Computed values

At the r2SCAN level, the CaCuSb(10-12) surface in P63/mmc, #194 (top layer CuSb, then 2 Ca) shows a specific surface energy of 0.79 J/m^2.
At the r2SCAN level, the (100) surface of NdSF in P4/nmm (ending in NdSF over NdSF) shows a specific surface energy of 0.96 J/m^2.
According to r2SCAN+rVV10, the (40-1) surface of C4H5LiO2 in C2/c (ending in H (out of H2C) over HC (out of H2C) and LiH2C2O) has a specific surface energy of 0.15 J/m^2.
According to r2SCAN, the (10-1) surface of Fe3Al8 in C2/c (ending in 2 Al over Al) has a specific surface energy of 1.56 J/m^2.
According to r2SCAN, the CaGaN(001) surface in P4/nmm, #129 (top layer Ca, then N) has a specific surface energy of 0.91 J/m^2.
At the r2SCAN level, the (010) surface of CuGe2As3 in Imm2 (ending in GeAs over CuAs) shows a specific surface energy of 0.75 J/m^2.
At the r2SCAN level, the (010) surface of CePt in Cmcm (ending in Ce over Pt) shows a specific surface energy of 0.87 J/m^2.
At the r2SCAN level, the (201) surface of CuSbSe in Pnma (ending in Cu over Sb) shows a specific surface energy of 0.36 J/m^2.